AgCu3Ni2Sn2 in R-3m, (11-20) surface, 8.6 Å film
functional: r2SCAN meta-GGA
near-Fermi-level density of states (DOS, window half-width ≈ 0.2 eV): 0.435 states/eV per atom